Calculated properties

[SevenNet-0 (machine-learned potential)] cubic Li3In in Fm-3m: mean atomic volume = 18 Å³/atom
[PBE] orthorhombic titanium monosilicide in Cmmm, (010)-plane biaxial strain: +1%, cell clamped out of plane: N(E) within ~0.2 eV of E_F = 0.546 states/eV per atom, mean magnitude of the group velocity on the Fermi surface = 4.384 10⁵ m/s, strain energy per atom = 2.975 meV atom⁻¹, mean in-plane stress (negative in compression) = 3.165 GPa